First-principles data

DFT-HSE06 run on rhombohedral MoS2, Ni in an interstitial position finished: shortest Ni–S bond length, q = +1 = 2.12 Å